[evGW@r2SCAN] trigonal Sr3Ga3Ge2SbO14 (space group P321): computed min. direct gap = 6.326 eV